{"formula": "Fe₅Ag₂Pt₂Ni", "sg": "No. 25", "xc": "r²SCAN", "remark": "doubtful: it includes the strain energy of another functional's geometry", "enthalpy of formation [eV/atom]": 0.0}
{"formula": "Cu₃In", "sg": "No. 139", "xc": "PBEsol", "DOS within ~0.2 eV of EF [states/eV per atom]": 0.271}
{"formula": "Ca₃Mg₂Al₇(100) surface", "sg": "No. 12", "case": "9.2 Å film", "xc": "PBEsol", "electron work function [eV]": 3.4}
{"formula": "Ti₄Hf₂Ir₄Co₂Al₃Ga", "sg": "No. 42", "xc": "r²SCAN", "ρ [g cm⁻³]": 11.11, "average distance from each atom to its closest neighbor [Å]": 2.624, "lattice constant a [Å]": 8.168, "cell parameter along the b axis [Å]": 8.171, "unit-cell edge length c [Å]": 14.21, "mean Al–neighbor distance (13 nearest neighbors) [Å]": 2.799}
{"formula": "Ba₅CaMg₄(101) surface", "sg": "No. 123", "case": "16.7 Å film", "xc": "PBEsol", "DOS within ~0.2 eV of EF [states/eV per atom]": 1.183}
{"formula": "Hf9InGa26", "sg": "I-4m2", "xc": "LDA", "DOS within ~0.4 eV of EF [states/eV per atom]": 0.276}
{"formula": "Cd₅Hg₃Se₆Te₂", "sg": "No. 1", "case": "neutral vacancy on the Cd sublattice (site 4 of 5), 32-atom cell", "xc": "r²SCAN", "average outward breathing displacement of the defect's nearest neighbours [Å]": -0.228, "max. displacement of host atoms [Å]": 0.324}
{"formula": "ZrOsAs", "sg": "P-62m", "case": "(10-10) surface, 17.0 Å film", "xc": "HSE06", "remark": "doubtful: it includes the strain energy of another functional's geometry", "specific surface energy [J/m²]": 2.3}